{"formula": "SiO₂(101) surface (α-cristobalite) bearing 4.9 OH/nm² as single silanols", "case": "reaction O-H* + BCl3 → O-BCl2* + HCl (first ligand exchange), surface supercell of 1.63 nm²", "xc": "r²SCAN+rVV10", "remark": "not checked against measurements; other bonds change too", "E(separated products) − E(separated reactants) [eV]": -0.62, "reaction energy from separated reactants to adsorbed products, before desorption [eV]": -1.07, "E_des (product) [eV]": 0.45}
{"formula": "Cu(100), with half a layer of Cl in fourfold hollows (c(2×2))", "case": "reaction SiMe3(NMe2) → C5H14NSi* + H* (by C-H scission, on the surface's metal atoms; SiMe3(NMe2) = (dimethylamino)trimethylsilane), supercell area of 1.01 nm²", "xc": "RPBE//r²SCAN+rVV10", "remark": "not checked against measurements", "reaction energy from the separated reactants to the adsorbed products [eV]": 1.32}
{"formula": "scission of surface-bound IrH(CO)₃ into surface-bound IrH(CO)₂ and CO on Ir(111)", "xc": "RPBE//rev-vdW-DF2", "remark": "this method puts whole depositions too far uphill", "reaction energy with each species adsorbed separately [eV]": -0.57}
{"formula": "dissociation of adsorbed CH₃CH₂CHC into adsorbed CH₃CHCHC and H on W(110)", "xc": "rev-vdW-DF2", "remark": "not checked against measurements", "reaction energy with each species adsorbed separately [eV]": -0.56}
{"formula": "TiN(111), with a full layer of O in the places of the next N, and H on one O in three, carrying the product of Mo(CO)6 → Mo(CO)5* + CO", "case": "reaction Mo(CO)5* + H2 → Mo(CO)5(H2) (which leaves the surface), supercell area of 0.93 nm²", "xc": "optB88-vdW//r²SCAN+rVV10", "remark": "not checked against measurements; a structure isn't fully relaxed; the precursor's own reaction is doubtful", "E(separated products) − E(separated reactants) [eV]": 0.85, "byproduct desorption energy, E_des [eV]": 0.71}
{"formula": "dissociation of adsorbed CH₂C(C)CH into adsorbed CH₂C(C)C and H on Ru(0001)", "xc": "RPBE//rev-vdW-DF2", "remark": "not checked against measurements", "reaction energy with each species adsorbed separately [eV]": 0.33}
{"formula": "reaction Ni(CH3CH(CH3)NC(CH2)NCH(CH3)CH3)(iPr-amd)* → Ni(iPr-amd)* + CH3CH(CH3)NC(CH2)NCH(CH3)CH3* on Ni/Si-terminated NiSi(111)", "case": "iPr-amd: N,N'-diisopropylacetamidinate", "xc": "r²SCAN+rVV10//rev-vdW-DF2", "remark": "this method puts whole depositions too far uphill", "reaction energy with each species adsorbed separately [eV]": -1.38}
{"formula": "dissociation of adsorbed SiHF₂ into adsorbed SiHF and F on Rh(211)", "xc": "optB88-vdW//rev-vdW-DF2", "remark": "not checked against measurements", "reaction energy with each species adsorbed separately [eV]": 0.17}
{"formula": "otherwise Cl-covered Si(001)-2×1", "case": "reaction H* + H* → H2(g) (recombinative desorption) at the two atoms of one dimer (Ge-H and Ge-H), 2.36 nm² cell", "xc": "ωB97M-V//r²SCAN+rVV10 with a CCSD(T) cluster correction", "remark": "not checked against measurements", "reaction energy to the separated products [eV]": 1.63, "reaction energy ΔE before by-product desorption, products adsorbed [eV]": 1.52, "E_des (product) [eV]": 0.11}
{"formula": "native copper oxide modeled as Cu₂O(100) with 5.6 bridging OH nm⁻²", "case": "reaction SiMe2(NMe2)2 → SiMe2(NMe2)* + NMe2* (with further changes of bonds; SiMe2(NMe2)2 = bis(dimethylamino)dimethylsilane), supercell area of 1.43 nm²", "xc": "r²SCAN+rVV10", "remark": "not checked against measurements; other bonds change too", "reaction energy from the separated reactants to the adsorbed products [eV]": -1.73}
{"formula": "MoBr₂(ads) → MoBr(ads) + Br(ads) on MoSi₂(112) (tetragonal, Si termination, O precoverage 12.1 nm⁻²)", "case": "A = 1.24 nm²", "xc": "r²SCAN+rVV10//rev-vdW-DF2", "remark": "this method puts whole depositions too far uphill; the surface itself rearranges; a bond is so stretched that an adsorbate may be little more than its pieces; the layer rearranges into a higher form than its reference, and a lower one may exist; the layer has a lower arrangement that the search missed; may include a further rebuilding of the surface; the products may have a lower form, or attract", "reaction energy with each species adsorbed separately [eV]": -0.13}
{"formula": "surface reaction WBr₅* + Si* → WBr₄* + SiBr* on the Si-terminated (112) surface of tetragonal WSi₂", "xc": "rev-vdW-DF2", "remark": "this method puts whole depositions too far uphill; the surface itself rearranges", "reaction energy with each species adsorbed separately [eV]": -0.07}
{"formula": "cleavage of fluorine from surface-bound AlCl₃F, with AlCl₃ and F both staying adsorbed, on Al₃Ta(110) terminated by aluminum", "xc": "RPBE//rev-vdW-DF2", "remark": "this method puts whole depositions too far uphill", "reaction energy with each species adsorbed separately [eV]": 0.01}
{"formula": "the reaction Al(CH3CH(CH2)CH3)3* + TiF4* → Al(CH3CH(CH2)CH3)3F* + TiF3* on Al-terminated γ-TiAl(110)", "xc": "RPBE//rev-vdW-DF2", "remark": "this method puts whole depositions too far uphill; may include the slab's own magnetism", "reaction energy with each species adsorbed separately [eV]": -0.01}
{"formula": "scission of surface-bound CHNH into surface-bound CH and NH on Mo(321)", "xc": "optB88-vdW//rev-vdW-DF2", "remark": "not checked against measurements", "reaction energy with each species adsorbed separately [eV]": -0.99}
{"formula": "amorphous AlN", "case": "reaction Al-N + HF → Al-F + H-N of one molecule with one Al-N bond, at one 1.9 Å bond picked as typical, with the attacked Al bonded to 4 N, and the leaving N to 4 Al at angles of 112°, 116° and 121° to the bond", "xc": "rev-vdW-DF2 on r²SCAN+rVV10 geometries", "remark": "the same calculation in r2SCAN+rVV10 missed its lab check on reaction energies; a learned potential made the glass; other bonds change too; the search is unsure in glasses with a metal; the molecule falls apart with no barrier; the attacked bond doesn't fully break", "product-state energy with the free molecule plus empty glass as the zero of energy (negative = more stable) [eV]": 0.44}